Calculations on Zn$_3$SSe$_2$ (P3m1) with AM05 yield a theoretical band gap of 1.4 eV.